Calculated properties

We ran DFT-r2SCAN on an O atom (bonded to 1 In and 3 Zn; 2.76 Å from the defect) at two interstitial H from a split H2 (charge 0; as one H on metal and a hydroxyl; the metals nearest to either H are Zn at 1.7 Å, Zn at 1.8 Å, Zn at 2.2 Å, In at 2.6 Å and In at 2.8 Å) in amorphous In-Ga-Zn oxide (In:Ga:Zn = 2:1:3) (remark: not checked against measurements; a learned potential made the glass; with the core hole its sign may differ) and found that its initial-state O 1s core-level shift (CLS) from the mean O binding energy in the defect-free film is 0.00 eV and its initial-state O 1s core-level binding energy shift relative to the same atom in the defect-free structure is -0.04 eV.
When boron-site carbon next to a vacancy on the nitrogen sublattice (C(B)–V(N)) in h-BN [P63/mmc] (at the measured lattice, charge -1, spin 1/2, about C1 symmetry, nucleus: B with 2 N at 1.41 to 1.45 Å and 1 C at 1.55 Å, 1.55 Å from the atom with the most spin) is calculated with DFT-HSE06 (remark: this charge is never the stable one; in a test radical the isotropic part was over 25% off the all-electron value), the smallest-magnitude ¹¹B A-tensor principal component is -11.1 MHz, the intermediate-magnitude principal value of the ¹¹B hyperfine tensor is -18.3 MHz, the largest-magnitude principal value of the ¹¹B hyperfine tensor is -24.4 MHz and the core polarisation term of the ¹¹B isotropic HFCC is -4.01 MHz.
We ran PBEsol on r²SCAN geometries on one impact of a neutral 25 eV Kr atom on H/Si(100)-(2×1) (two H per dimer, one on each atom) (impinging along the normal, aimed 0.1 Å from the highest Si, with the line 0.58 Å from an H atom 1.4 Å over the top and 0.10 Å from an Si atom in the top level, surface at 0 K) (remark: not checked against measurements; not converged with the k-mesh; one trajectory, not a mean) and found that its E(relaxed slab) + E(departed species at rest) − E(initial slab) − E(free projectile) is 6.89 eV.
When zinc-site lithium next to a vacancy on the selenium sublattice (Li(Zn)–V(Se)) in ZnSe (charge -1, C3v symmetry, atom: the defect's Li, with 3 Se as neighbours) is calculated with DFT-r2SCAN (remark: the structure may be metastable in r2SCAN), the on-site force constant along the stiffest axis (all other atoms fixed) is 3.46 eV/Å², the intermediate principal value of the onsite force-constant tensor Φii (all other atoms clamped) is 3.45 eV/Å² and the minimum principal value of the onsite force-constant tensor Φii (all other atoms clamped) is 1.10 eV/Å².
We ran r²SCAN+rVV10 on the band of the Si-O stretch of OH bonded to Si (mixed with the bend of OH bonded to Si; the highest in wavenumber of 3 such; one mode per cell) at the reacting site after the step O-SiHCl2* + H2O → O-SiHCl(OH)* + HCl (earlier: SiHCl3 binds at O-H and loses Cl as HCl) on a-SiO2 with 4.1 surface OH sites per nm² (simulation cell of 1.5 nm²) (remark: not checked against measurements; one small patch, and a learned potential made the glass; the product may have lower forms) and found that its integrated IR absorption intensity per cell, polarised along the surface normal is 22 km/mol.
We ran DD-PBE0 on HSE06 geometries on germanium-site hafnium next to a vacancy on the oxygen sublattice (Hf(Ge)–V(O)) in α-quartz GeO2 [P3121] (charge +1, spin 1/2, about C1 symmetry, nucleus: Hf with 5 O at 1.88 to 2.40 Å, part of the defect, 4.49 Å from the atom with the most spin) (remark: this charge is never the stable one) and found that its local spin population from Voronoi analysis is 0.000 electrons.
When oxygen-site fluorine (F(O)) in hexagonal La2O3 [P-3m1] (at the O site with 6 La neighbors (average distance 2.73 Å), spin moment 0 μB in the +1 charge state and 1 μB in the 0 charge state) is calculated with HISS (remark: from an extrapolated curve; such barriers missed their lab check, and real ones can be far lower), the classical barrier to electron trapping by the defect in charge state +1, from configuration-coordinate curves is 0.13 eV and the Eb (Marcus), electron capture, q = +1 is 0.15 eV.
We ran DFT-HSE06 on indium-site molybdenum next to indium-site zinc (Mo(In)–Zn(In)) in bixbyite In2O3 (lowest-energy configuration for each charge state) (remark: not checked against measurements) and found that its algebraically smallest eigenvalue of Pij, the elastic dipole tensor, in the +2 charge state with EF at the valence-band edge (positive if the crystal expands) is -6.4 eV, its intermediate principal value of the elastic dipole tensor (positive = expansive) for charge state +2, Fermi level at the VBM is -4.4 eV and its P_max(q = +2, EF = E_VBM), largest eigenvalue of the elastic dipole tensor (positive = expansion) is -1.5 eV.
When an Al atom (in C2H6Al; bonded to 2 C, and to Si of the surface) of the adsorbed product of the step Si-H* + AlMe3 → Si-AlMe2* + CH4 on Si0.5Ge0.5(100)-(2×1):H with one H per dimer atom (surface coverage 0.82 nm⁻²) is calculated with PBEsol ΔSCF on r²SCAN+rVV10 geometries (remark: not checked against measurements; one random arrangement of the alloy; the product may have lower forms), the EB(Al 2p3/2) − EB(Al 2p3/2, Al bonded to 3 C in gaseous AlMe3) is -1.39 eV.
When oxygen-deficient, aluminum-doped ZrO2 in the polar Pca21 structure (compensating vacancies on 1.56% of O sites, dopants on 6.25% of cation sites and filling adjacent cation layers one by one along the c axis) (Zr30Al2O63 cell at its equilibrium lattice parameters) is calculated with DFT-HSE06 (remark: not checked against measurements), the cell parameter a is 5.265 angstrom, the b is 5.043 angstrom and the cell parameter c is 5.072 angstrom.
We ran DFT-r2SCAN on an O atom (bonded to 1 Ga and 3 Zn; 3.19 Å from the defect) at an O vacancy (charge 0; the missing O was bonded to 4 Zn; nearest metals Zn at 1.7 Å, Zn at 1.8 Å, Zn at 2.0 Å, Zn at 3.1 Å and Zn at 3.3 Å) in amorphous Ga-Zn oxide (Ga:Zn = 1:2) (remark: not checked against measurements; a learned potential made the glass; with the core hole its sign may differ) and found that its initial-state O 1s core-level shift (CLS) from the mean O binding energy in the defect-free film is 0.23 eV and its initial-state O 1s core-level binding energy shift relative to the same atom in the defect-free structure is -0.19 eV.
When the gas-phase dissociative electron attachment e⁻ + AlMe2(StBu) → AlMe2 + StBu⁻ is calculated with CCSD(T)//ωB97X-D3(BJ) (remark: not checked against measurements), the minimum energy thermochemically required for the reaction at 0 K is 1.95 eV.
When heterolytic Y–iPr cleavage of gas-phase Y(iPr)Cl2 by electron impact, yielding YCl2⁻ and the 2-propyl cation with the electron scattered is calculated with r²SCAN-D4//ωB97X-D3(BJ) (remark: not checked against measurements), the minimum energy thermochemically required for the reaction at 0 K is 8.68 eV.
We ran r²SCAN+rVV10 on the reaction 1/2 F2(g) → F(surface) on initially bare GaN(10-10), after adsorbing 12.2 F per nm² (0.99 nm² cell) (remark: not checked against measurements; a rebuilt layer, which a real surface needn't reach; this coverage is unstable against its neighbours, or a lower structure was missed) and found that its average reaction energy from 8.1 per nm² to this coverage is -2.63 eV.
We ran HSE06 on r²SCAN geometries on a Zn atom (bonded to 4 O at 1.93 to 2.05 Å) in non-crystalline In-Zn oxide of metal composition In:Zn = 2:1 (pristine structure from quench run 4) (remark: such values missed their lab check; a learned potential made the glass) and found that its zinc-67 quadrupolar coupling C_Q is 21.4 MHz.
We ran ωB97M-V/C-PCM//B3LYP-D4 on the HO2⁻-mediated cleavage of the Si-N bond of the silicon nitride cluster model Si(NHSiH3)(NH2)2-NHSiH3 in water, the O-O bond of HO2⁻ staying intact (3 extra explicit H2O, [etchant] = 1 M, associative pathway) (remark: this method missed its lab check; the change with temperature is unreliable; ωB97M-V's Si-N barriers are far below those from measured etch rates) and found that its log10 of the Eyring rate constant per bond (s⁻¹) at 80 °C and 1 M etchant is 2.8.